r2SCAN+rVV10 with HSE06 band edges predicts that Fm-3m NaBr(110) on Ia-3 La2O3(110) has a valence-band edge of NaBr above that of La2O3 of -0.902 eV and a conduction-band edge of NaBr above that of La2O3 of -0.475 eV.
r2SCAN+rVV10 with HSE06 band edges gives P63/mmc WS2(0001) on R-3c Al2O3(0001), fit 2 a valence-band edge of WS2 above that of Al2O3 of 1.68 eV and a conduction-band edge of WS2 above that of Al2O3 of -5.01 eV.
r2SCAN+rVV10 with HSE06 band edges predicts that tetragonal BiOBr(001) on tetragonal AlInP2(001) [zincblende (100)] has a valence-band edge of BiOBr above that of AlInP2 of -2.79 eV and a conduction-band edge of BiOBr above that of AlInP2 of -2.18 eV.
r2SCAN+rVV10 with HSE06 band edges predicts that tetragonal MgF2(100) on chalcopyrite-type CuPN2(101) has a valence-band edge of MgF2 above that of CuPN2 of -4.69 eV and a conduction-band edge of MgF2 above that of CuPN2 of 1.65 eV.
r2SCAN+rVV10 with HSE06 band edges gives R-3m RbTmO2(10-14) on Ia-3 Dy2O3(110) (remark: 4f levels left out) a valence-band edge of RbTmO2 above that of Dy2O3 of 0.391 eV and a conduction-band edge of RbTmO2 above that of Dy2O3 of 0.0152 eV.
r2SCAN+rVV10 with HSE06 band edges gives trigonal CaI2(0001) on trigonal BaMg2As2(0001) a valence-band edge of CaI2 above that of BaMg2As2 of -3.31 eV and a conduction-band edge of CaI2 above that of BaMg2As2 of -0.607 eV.
r2SCAN+rVV10 with HSE06 band edges gives cubic GaP(111)B on cubic C(111) a valence-band edge of GaP above that of C of 0.460 eV and a conduction-band edge of GaP above that of C of -2.63 eV.
r2SCAN+rVV10 with HSE06 band edges gives rock-salt LiF(100) on hexagonal Si3N4(10-10) a valence-band edge of LiF above that of Si3N4 of -4.95 eV and a conduction-band edge of LiF above that of Si3N4 of 1.11 eV.
r2SCAN+rVV10 with HSE06 band edges predicts that tetragonal Ga2AsP(100) [zincblende (110)] on cubic Si(110) has a valence-band edge of Ga2AsP above that of Si of -0.0280 eV and a conduction-band edge of Ga2AsP above that of Si of 0.616 eV.
r2SCAN+rVV10 with HSE06 band edges predicts that cubic KCl(100) on orthorhombic Si2CN4(100) has a valence-band edge of KCl above that of Si2CN4 of -1.41 eV and a conduction-band edge of KCl above that of Si2CN4 of -0.580 eV.
r2SCAN+rVV10 with HSE06 band edges predicts that Fm-3m NaI(100) on P42/mnm GeO2(100) has a valence-band edge of NaI above that of GeO2 of 3.29 eV and a conduction-band edge of NaI above that of GeO2 of 4.01 eV.
r2SCAN+rVV10 with HSE06 band edges predicts that rock-salt LiH(100) on tetragonal K2MgH4(001) has a valence-band edge of LiH above that of K2MgH4 of 0.224 eV and a conduction-band edge of LiH above that of K2MgH4 of -0.417 eV.
r2SCAN+rVV10 with HSE06 band edges predicts that fluorite CaF2(110) on tetragonal CuBSe2(101), fit 2 has a valence-band edge of CaF2 above that of CuBSe2 of -5.00 eV and a conduction-band edge of CaF2 above that of CuBSe2 of 2.15 eV.
r2SCAN+rVV10 with HSE06 band edges gives P4/nmm LaOCl(001) on R-3m LaCuO2(01-12) a valence-band edge of LaOCl above that of LaCuO2 of -2.41 eV and a conduction-band edge of LaOCl above that of LaCuO2 of -0.621 eV.
r2SCAN+rVV10 with HSE06 band edges predicts that cubic CaSe(100) on tetragonal AlInP2(100) [zincblende (110)] has a valence-band edge of CaSe above that of AlInP2 of -0.215 eV and a conduction-band edge of CaSe above that of AlInP2 of 0.445 eV.
r2SCAN+rVV10 with HSE06 band edges gives I222 Ag2BaSnS4(001) on P42/mnm MnF2(110) a valence-band edge of Ag2BaSnS4 above that of MnF2 of 1.89 eV and a conduction-band edge of Ag2BaSnS4 above that of MnF2 of -1.60 eV.
r2SCAN+rVV10 with HSE06 band edges predicts that P4/nmm BiOBr(001) on P42/ncm AuI(001) has a valence-band edge of BiOBr above that of AuI of -2.54 eV and a conduction-band edge of BiOBr above that of AuI of -1.85 eV.
r2SCAN+rVV10 with HSE06 band edges gives rhombohedral CuRhO2(01-12) on SiC(100) [F-43m] a valence-band edge of CuRhO2 above that of SiC of -0.146 eV and a conduction-band edge of CuRhO2 above that of SiC of -0.0791 eV.
r2SCAN+rVV10 with HSE06 band edges gives MoSi2-type OsAl2(001) on sillenite Bi12SiO20(100) a valence-band edge of OsAl2 above that of Bi12SiO20 of 1.77 eV and a conduction-band edge of OsAl2 above that of Bi12SiO20 of -0.569 eV.
r2SCAN+rVV10 with HSE06 band edges gives cubic KCl(110) on hexagonal CdSe(11-20), fit 2 a valence-band edge of KCl above that of CdSe of -2.18 eV and a conduction-band edge of KCl above that of CdSe of 2.95 eV.
r2SCAN+rVV10 with HSE06 band edges predicts that tetragonal BaHI(001) on trigonal SiO2(10-11), fit 2 has a valence-band edge of BaHI above that of SiO2 of 3.33 eV and a conduction-band edge of BaHI above that of SiO2 of -1.05 eV.
r2SCAN+rVV10 with HSE06 band edges gives orthorhombic Ag3PS4(100) on orthorhombic Ba2ZnAs2(010) a valence-band edge of Ag3PS4 above that of Ba2ZnAs2 of -1.85 eV and a conduction-band edge of Ag3PS4 above that of Ba2ZnAs2 of -0.668 eV.
r2SCAN+rVV10 with HSE06 band edges predicts that hexagonal ZnO(10-10) on rhombohedral Ga2O3(10-11), fit 3 has a valence-band edge of ZnO above that of Ga2O3 of 0.674 eV and a conduction-band edge of ZnO above that of Ga2O3 of -1.44 eV.
r2SCAN+rVV10 with HSE06 band edges gives cubic SrF2(110) on orthorhombic AlInN2(100) [wurtzite (11-20)] a valence-band edge of SrF2 above that of AlInN2 of -4.47 eV and a conduction-band edge of SrF2 above that of AlInN2 of 2.08 eV.